Q: What does DFT-HSE06 give for ordered Sn$_{0.5}$Ge$_{0.5}$Se$_{0.75}$Te$_{0.25}$ (space group Pm, #6)?
A: The computed band gap is 0.79 eV.

Task: estimate the HISS+SOC result for AsCsK$_2$O$_4$ (space group I-42m, #121).
Answer: computed band gap 6.21 eV

Q: What does PBEsol+DMFT give for TiTaIr2 (space group Pm) (on the lattice of ZrTaIr2)?
A: The computed band gap is 0.00 eV.

Q: What does HSE06+D3(BJ) give for Hg2AsI2 (space group P-1) (at 2 GPa)?
A: The computed band gap is 1.79 eV.

Q: What does DD-RSH-CAM give for HfO$_{10}$Ta$_2$W (space group P4mm, #99) ([110]–[001] shear strain: +3.6%)?
A: The computed band gap is 4.48 eV.

Task: estimate the DFT-PBEsol result for B$_2$GaInN$_3$Sb (space group Cm, #8).
Answer: computed band gap 0.00 eV

Task: estimate the sX-LDA result for ZrO2 (space group P42/nmc).
Answer: computed band gap 5.59 eV
In experiments on it, the band gap is 5.8 eV (tetragonal).

Q: What does RS-DDH give for MgPb$_3$Se$_2$Te$_2$ (space group R3m, #160) (same cell size and shape as Pb$_3$CdSe$_2$Te$_2$)?
A: The computed band gap is 0.98 eV.

Task: estimate the DFT-HSE06 result for KTlH2Br4 (space group I422) (on the lattice of KTlH2Cl4).
Answer: computed band gap 4.20 eV

Task: estimate the SCAN+rVV10 result for S$_2$Ti (space group P4$_2$/mnm, #136).
Answer: computed band gap 0.00 eV
In the lab, S2Ti (CdI2 type, P-3m1) shows a band gap of 0.3 eV (single crystal).

Q: What does DFT (LDA) give for Ga$_4$O$_7$Sr (space group C2/c, #15)?
A: The computed band gap is 2.49 eV.

Task: estimate the TM result for AuLaNiZn (space group R3m, #160).
Answer: computed band gap 0.00 eV